Calculated properties

When Lu_{Y} (14-fold site) in Y6PdIn2 [P-62m] (1 in 18) is calculated with PET-MAD-S 1.6 (machine-learned potential), the substitution energy is 0.01 eV.
When Cu_{Zn} (site 2 of 2) in CdHgZn2Se4 [P1] (1 in 8) is calculated with optPBE-vdW (remark: doubtful: it includes the strain energy of another functional's geometry), the substitution energy is 1.49 eV.
We ran PBEsol on As_{P} (next to 3 Cu and 6 Mn) in La2Cu9Mn3P7 [P-6] (1 in 14) (remark: not the ground state) and found that its substitution energy is 0.57 eV.
We ran r2SCAN on Sc_{Pb} in K2PbO3 (potassium metaplumbate) [Cmc21] (1 in 6) and found that its substitution energy is -4.86 eV.
When Ir_{Rh} in RhAl3 [P42/mnm] (1 in 8) is calculated with LAK (remark: doubtful: it includes the strain energy of another functional's geometry), the substitution energy is -0.26 eV.
We ran optB88-vdW on Cu substituting for Ag in chalcopyrite AgGaS2 [I-42d] (1 in 8) (remark: doubtful: it includes the strain energy of another functional's geometry) and found that its substitution energy is -0.09 eV.
We ran PBEsol on Mn_{Nb} in TiTa4NbC6 [Pmm2] (1 in 4) and found that its substitution energy is 2.48 eV.
We ran HSE06 on Cr substituting for Mg (4-fold site) in Mg3BN3 [P63/mmc] (1 in 18) and found that its substitution energy is 1.84 eV.
When C_{P} in Ti2PBi [P63/mmc] (1 in 8) is calculated with r²SCAN+SOC (remark: doubtful: it includes the strain energy of another functional's geometry), the substitution energy is 1.39 eV.
We ran PBEsol on As_{Co} in Co3Si [P63/mmc] (1 in 18) and found that its substitution energy is 0.64 eV.
When Cl_{Se} (3-fold site) in As2SSe2 [C2/m] (1 in 12) is calculated with LDA (remark: doubtful: it includes the strain energy of another functional's geometry), the substitution energy is -0.30 eV.
We ran MACE-MPA-0+D3(BJ) (machine-learned potential) on Te_{Sb} (site 1 of 3) in In8P5Sb3 [Pm] (1 in 6) and found that its substitution energy is -0.27 eV.
We ran r2SCAN on Pb substituting for Zn in ZnMoO4 [P2/c] (1 in 8) and found that its substitution energy is 1.61 eV.
We ran BEEF-vdW on Pt_{Ni} in L12 Ni3Fe (1 in 24) (remark: doubtful: it includes the strain energy of another functional's geometry) and found that its substitution energy is -0.18 eV.
We ran PET-OMat-S (machine-learned potential) on Mn substituting for Sc (site 2 of 2) in Y2Sc2GaN5 [R3m] (1 in 6) and found that its substitution energy is 4.06 eV.
When Cd_{Si} in β-trisilicon tetranitride [P63/m] (1 in 18) is calculated with PBEsol, the substitution energy is 8.33 eV.
We ran r²SCAN+D3(BJ) on W substituting for Mg in Mg2C [Fm-3m] (1 in 32) (remark: doubtful: it includes the strain energy of another functional's geometry) and found that its substitution energy is 3.67 eV.
We ran N12 on As_{S} in CuAu-ordered copper indium disulfide [P-4m2] (1 in 16) and found that its substitution energy is 1.44 eV.
We ran TM on Cl substituting for S (site 1 of 3) in Ag2CdSiS4 [Pmn21] (1 in 16) (remark: doubtful: it includes the strain energy of another functional's geometry) and found that its substitution energy is 1.12 eV.
When Ta_{Sr} in SrHgPb [Cmc21] (1 in 8) is calculated with r²SCAN+SOC (remark: doubtful: it includes the strain energy of another functional's geometry), the substitution energy is 5.24 eV.
When Al substituting for Ge in BaZrGeO5 [C2/c] (1 in 4) is calculated with PBEsol, the substitution energy is -0.87 eV.
We ran HSE06 on As substituting for Ge in chalcopyrite CdGeP2 [I-42d] (1 in 8) (remark: doubtful: it includes the strain energy of another functional's geometry) and found that its substitution energy is 1.68 eV.
We ran HSE06 on C_{O} (next to 2 Ta) in Sr2TaNb4O9 [P4/mmm] (1 in 18) (remark: doubtful: it includes the strain energy of another functional's geometry) and found that its substitution energy is 5.17 eV.
When Te_{S} (site 2 of 3) in Pb6S5Se [P-3m1] (1 in 15) is calculated with r²SCAN+rVV10, the substitution energy is 0.78 eV.